Compound  Symmetry  System  Theory  Distance from the N atom to its nearest neighbour, S (charge +2) [Å]  Displacement of the N atom from the lattice site (charge +2) [Å]  Distance from the N atom to its nearest neighbour, Zn (charge 0) [Å]  Displacement of the N atom from the lattice site (charge 0) [Å]
zinc-blende ZnS  F4̄3m  N-for-S substitution  HSE  1.68  1.13  1.99  0.08